Computed values

compound & space group & system & functional & remark & result \\
\hline
indium phosphide InP & F-43m & Sn substituting for P at the (110) antiphase boundary, after sliding sideways from the ideal structure, charge -1 & r2SCAN & not checked against measurements; the reference site may not be converged & E$_{seg}$ at the site nearest the fault plane, negative for binding -0.607 eV \\
the gas-phase oxidative addition RhCl(CO) + NH3 → RhH(NH2)Cl(CO) & - & - & PW6B95-D3(BJ)//ωB97X-D3(BJ) & the same calculation in ωB97M-V missed its lab check on activation energies & Δ‡H at 298 K (triplet PES, referenced to separated reactants) 117.0 kJ/mol \\
Cl-decorated O vacancy near the interface of amorphous SiO$_2$ on amorphous InGaZnO$_4$ & - & 1.3 Å into the amorphous InGaZnO4 from interface 1 & HSE06 & one site in one model & total spin magnetic moment (q = +1) 0.00 μB; d(Cl–In), shortest bond of the Cl atom, q = +1 2.521 angstrom; atomic charge of Cl in the intrinsic atomic orbital basis, charge state +1 -0.28 e \\
aqueous cleavage of the Si-C bond of Si(OH)3-CH2OH (a cluster model of a low-k film, as made or after a plasma) by acid hydrolysis with H3O⁺ & - & 3 further explicit waters, etchant at 1 mol/L, dissociative path & PBE0-D3(BJ)/SMD//B3LYP-D4 & this method missed its lab check; the change with temperature is unreliable; probably too high, as the hydronium must stay beside the bond & log10 of the Eyring rate constant per bond (s⁻¹) at 80 °C and 1 M etchant -15.0; log10 of the Eyring rate constant per bond (s⁻¹) at 160 °C and 1 M etchant -11.7 \\
Pca2₁ HfO$_2$ with 3.12% Ca on cation sites, compensated by vacancies on 1.56% of O sites & - & (001) film at 0% biaxial strain, one quasi-random Hf31CaO63 cell, lowest unconstrained path found for polarization reversal in 32 formula units & r2SCAN & not checked against measurements; the path passes a structure below both polar states & ferroelectric switching barrier 35.4 meV per formula unit \\
bare Rh(111) substrate & - & ordered monolayer of the thiol C12H26S (R-SH → RS* + ½ H2, R = dodecyl), 4.02 molecules per nm², 1 per cell & optB88-vdW on rev-vdW-DF2 geometries & not checked against measurements & ΔE$_{rxn}$ per molecule (vs uncoated surface + gas, negative if favourable) -3.31 eV \\
amorphous TiO2 & - & reaction Ti-O + H2 → Ti-H + H-O of one molecule with one Ti-O bond, at one 1.82 Å bond picked for a low product, with the attacked Ti bonded to 5 O, and the leaving O to 2 Ti at an angle of 146° to the bond & transition-state theory on r2SCAN+rVV10 & not checked against measurements; a learned potential made the glass; other bonds change too; the search is unsure in glasses with a metal; reducing the cations instead may be far more favourable; the attacked bond doesn't fully break; no tunnelling or back reaction & lg k at 400 °C (rate constant k in s⁻¹, reactant molecule already beside the bond) 8.0; lg r at 400 °C (reaction frequency r per bond in s⁻¹, gas uptake equilibrated at 1 bar) -4.9; lg k at 900 °C (rate constant k in s⁻¹, reactant molecule already beside the bond) 10.2; lg r at 900 °C (reaction frequency r per bond in s⁻¹, gas uptake equilibrated at 1 bar) -0.1 \\
Cu & Fm-3m & under a constant hydrostatic pressure of 8 GPa, in tension along [100], other stresses relaxed, stress and strain counted from the hydrostatic state & RPBE & - & true tensile stress at 1% strain 0.85 GPa; true tensile stress at 2.5% strain 2.25 GPa; true tensile stress at 5% strain 4.88 GPa; true tensile stress at 7.5% strain 7.67 GPa \\
CH$_2$F$_2$ adsorbed on hydroxylated m-ZrO$_2$(-111), 4.5 bridging OH nm⁻² & - & coverage 0.75 per nm², intact & r2SCAN+rVV10 & not checked against measurements & energy of adsorption, negative when adsorption is favorable -0.67 eV \\
a Ga dangling bond (backed by three N) near the interface of Si3N4 on GaN(1-100) & - & 0.7 Å into the GaN from interface 1, total charge 0, reaction: Ga• + H2 → Ga-H + H & RPBE & one path at one site in one model; a doubtful saddle; no saddle lies above both ends; not checked against measurements & forward energy barrier 1.28 eV \\
aluminum boride AlB$_2$ & P6/mmm & - & PBEsol + Boltzmann transport & the same calculation in r2SCAN missed its lab check & electrical resistivity due to phonon scattering at 673 K, current along a 12.4 micro-ohm cm; ρ$_c$(673 K), phonon-limited 10.4 micro-ohm cm; directionally averaged electron-phonon resistivity at 673 K 11.6 micro-ohm cm \\
the gas-phase dissociation GeCl(NMe2)2 → GeCl(NMe2) + NMe2 & - & - & B2GP-PLYP-D3(BJ)//ωB97X-D3(BJ) & not checked against measurements & bond dissociation energy D_0 0.95 eV \\
(101)-oriented alpha-cristobalite SiO$_2$ with 4.9 Q3 Si-OH surface sites per nm² & - & band of the bend of OH bonded to Si (the higher in wavenumber of 2 such; one mode per cell) at the reacting site before the step O-SiH2I* + H2O → O-SiH2(OH)* + HI (earlier: SiH2I2 binds at O-H and loses I as HI), 1.6 nm² cell & PBEsol & not checked against measurements & infrared intensity I$_⊥$ (per cell, field perpendicular to the surface plane) 50 km/mol \\
solid Zn(C8H14NO2)2 (C8H14NO2 has SMILES CCCN=C(C)C=C([O-])OC) & - & molecular crystal, space group P-1, 2 formula units per primitive cell & r2SCAN+rVV10//rev-vdW-DF2 & the same calculation in rev-vdW-DF2 missed its lab check on differences between like compounds & electronic energy change on sublimation (no vibrational terms) 155.3 kJ/mol; subl. enthalpy (298 K) 151.6 kJ/mol \\
perovskite SrHfO3 with 1 Ga for Hf and 1 Nb for Hf in 8 formula units & - & lowest arrangement found, stress-free, space group P-1, pseudocubic axes a ≤ b ≤ c & PBEsol & the same calculation in PBEsol on the r2SCAN+rVV10 structure missed its lab check & ε$_∞$,aa 4.57; ε$_∞$ along b 4.58; c-axis electronic dielectric constant 4.55 \\
Hdmpd adsorbed on Ru(0001) & - & Hdmpd: 2,4-dimethyl-1,3-pentadiene & detailed balance with unit sticking on optB88-vdW//rev-vdW-DF2 & the same calculation in rev-vdW-DF2 missed its lab check on binding energies & log10(k$_d$/s⁻¹) for desorption at 200 °C -5.8; log10(k$_d$/s⁻¹) for desorption at 300 °C -1.4; log10(k$_d$/s⁻¹) for desorption at 400 °C 1.6 \\